Computed values

PET-OMAD-S (machine-learned potential) run on wurtzite magnesium oxide in P6_3mc, No. 186, shear strain of +3.38% between the [1-100] and [11-20] directions finished: energy relative to the unstrained cell = 1.832 meV/atom, shear stress = 1.477 GPa
GGA-PBE run on w-BN in P63mc, -1.6% uniaxial strain along [11-20] finished: energy relative to the unstrained cell = 4.503 meV/atom, uniaxial stress, positive in tension = -15.17 GPa
PET-OMAD-S (machine-learned potential) run on zinc-blende SiGe in F-43m, -2.25% biaxial strain in the (001) plane finished: energy relative to the unstrained cell = 9.031 meV/atom, mean in-plane stress, positive in tension = -3.143 GPa
r2SCAN meta-GGA run on calcium orthostannate (Ca2SnO4) in Pbam, No. 55, -1.5% [001] uniaxial strain, lateral dimensions fixed finished: energy relative to the unstrained cell = 2.482 meV/atom, uniaxial stress, positive in tension = -4.144 GPa
PET-OMAD-S (machine-learned potential) run on MoWN2 in P3m1, No. 156, biaxial ε∥ = +1%, (10-10) plane finished: energy relative to the unstrained cell = 4.097 meV/atom, mean in-plane stress, positive in tension = 6.582 GPa
PET-OMAD-S (machine-learned potential) run on Ga5As3Sb2 in Cm, No. 8, biaxial ε∥ = -1.5%, (001) plane finished: energy relative to the unstrained cell = 3.562 meV/atom, mean in-plane stress, positive in tension = -1.580 GPa
revPBE run on Cd2Zn3Se4Te in Imm2, No. 44, biaxial ε∥ = +1.5%, (001) plane finished: energy relative to the unstrained cell = 2.022 meV/atom, mean in-plane stress, positive in tension = 0.726 GPa
GGA-PBE run on germanium monosulfide (GeS) in R3m, No. 160, uniaxially strained by +2% along [0001] finished: energy relative to the unstrained cell = 0.612 meV/atom, uniaxial stress, positive in tension = 0.507 GPa
GFN1-xTB (tight binding) run on In5P4Sb in R3m, No. 160, biaxial ε∥ = -1%, (11-20) plane finished: energy relative to the unstrained cell = 0.099 meV/atom, mean in-plane stress, positive in tension = -0.499 GPa
GGA-PBEsol run on Ti3Nb2N5 in Immm, No. 71, biaxial ε∥ = +1%, (001) plane (remark: doubtful) finished: energy relative to the unstrained cell = 3.333 meV/atom
GGA-PBE run on wurtzite silicon carbide, biaxial ε∥ = +1%, (0001) plane finished: energy relative to the unstrained cell = 3.695 meV/atom, mean in-plane stress, positive in tension = 5.611 GPa
PET-MAD-S 1.6 (machine-learned potential) run on In2GaP3 in I-4m2, No. 119, biaxial ε∥ = -2%, (110) plane finished: energy relative to the unstrained cell = 5.801 meV/atom, mean in-plane stress, positive in tension = -2.037 GPa